CuGeLa$_3$O$_7$ (P6$_3$) by r²SCAN, of the electrons alone, at long wavelengths -> refractive index 2.132, birefringence 0.041
F$_7$Lu$_2$Rb (I-4m2) by r²SCAN, of the electrons alone, at long wavelengths -> refractive index 1.435, birefringence 0.014
I$_5$Tl (P-1) by r²SCAN, of the electrons alone, at long wavelengths -> refractive index 2.908, birefringence 2.122
CaZn2As2 (P-3m1) by r²SCAN, of the electrons alone, at long wavelengths -> refractive index 3.291, birefringence 0.120
LiNO3 (R-3c) by r²SCAN, of the electrons alone, at long wavelengths -> refractive index 1.600, birefringence 0.265; vs measured: refractive index = 1.735 (at 589 nm, in the basal plane)
LiLuO2 (I41/amd) by r²SCAN, of the electrons alone -> refractive index 1.910, birefringence 0.015
cubic CdF$_3$Rb by r²SCAN, of the electrons alone, at long wavelengths -> refractive index 1.517, birefringence 0.000
BiKO$_2$ (Cm) by r²SCAN, of the electrons alone, at long wavelengths -> refractive index 2.136, birefringence 0.472
BeBrCl (C2/m) by PBE+D3, of the electrons alone, at long wavelengths -> refractive index 1.690, birefringence 0.137
Ge$_2$O$_6$Th (R32) by PBEsol, of the electrons alone, at long wavelengths -> refractive index 2.242, birefringence 0.027
BaCaTi2O6 (Pmc21) by r²SCAN, of the electrons alone, at long wavelengths -> refractive index 2.305, birefringence 0.096
Ca$_2$O$_4$Ti (P4$_2$/ncm) by r²SCAN, of the electrons alone, at long wavelengths -> refractive index 2.135, birefringence 0.054
CuHfS$_3$Tl (Cmcm) by r²SCAN, of the electrons alone, at long wavelengths -> refractive index 2.955, birefringence 0.381
Ba2CeTiO6 (C2/m) by r²SCAN, of the electrons alone, at long wavelengths -> refractive index 2.317, birefringence 0.004
Li3GaF6 (R3) by PBEsol, of the electrons alone, at long wavelengths -> refractive index 1.472, birefringence 0.004
BiScMoO6 (Pca21) by r²SCAN, of the electrons alone, at long wavelengths -> refractive index 2.330, birefringence 0.079
MgBeBr4 (Cmcm) by r²SCAN, of the electrons alone -> refractive index 1.834, birefringence 0.036
Cl$_3$LiRa (I4/mcm) by r²SCAN, of the electrons alone, at long wavelengths -> refractive index 1.765, birefringence 0.020
K$_2$Li$_2$Te$_4$Zr (C2/m) by r²SCAN, of the electrons alone, at long wavelengths -> refractive index 2.733, birefringence 0.731
BiB3O6 (R3) by r²SCAN, of the electrons alone, at long wavelengths -> refractive index 1.791, birefringence 0.169; vs measured: BiB3O6 (C2): refractive index = 1.757 (single crystal, at 1064 nm, least principal value, 298 K)
MoO$_6$RbV (P1) by HSE06, of the electrons alone, at long wavelengths -> refractive index 1.973, birefringence 0.164
ordered Zr$_{0.5}$Ti$_{0.5}$O$_2$ (Pc) by r²SCAN, of the electrons alone, at long wavelengths -> refractive index 2.358, birefringence 0.137; vs measured: Zr0.5Ti0.5O2 (Pbcn): refractive index = 2.2 (film, at 500 nm)
Cs$_2$O$_4$TlV (Imm2) by r²SCAN, of the electrons alone, at long wavelengths -> refractive index 1.877, birefringence 0.069
O$_4$SiZn$_2$ (I-42m) by r²SCAN, of the electrons alone, at long wavelengths -> refractive index 1.742, birefringence 0.011; vs measured: O4SiZn2 (rhombohedral, R-3): size of the birefringence = 0.02; O4SiZn2 (willemite): refractive index = 1.691 (natural mineral)